Computed values

| Compound | Space group | Case | Method | Calculated band gap Eg [eV] |
|---|---|---|---|---|
| VRu2Zn | Fm-3m | - | AM05 | 0.00 |
| Cu2ScAlO4 | R-3m, no. 166 | 1 + 1 superlattice | DFT (LDA) | 2.07 |